Calculated properties

## m-HfO2, substitutional Al on the Hf site, charge +1, spin 1, about C1 symmetry, nucleus: O with 3 Hf at 2.03 to 2.18 Å, 2.71 Å from the atom with the most spin
HSE06 hybrid DFT results
remark: a lower, rearranged state exists; the sign means little, as η is near 1
¹⁷O nuclear quadrupole coupling e²Qq/h: 1.28 MHz
EFG asymmetry parameter η: 0.99

## low quartz (SiO2), substitutional Au on the Si site, charge -2, spin 1/2, about C1 symmetry, nucleus: O with 1 Si at 1.56 Å and 1 Au at 2.22 Å, 2.22 Å from the atom with the most spin
r²SCAN on HSE06 geometries results
remark: the sign means little, as η is near 1
¹⁷O nuclear quadrupole coupling e²Qq/h: -3.95 MHz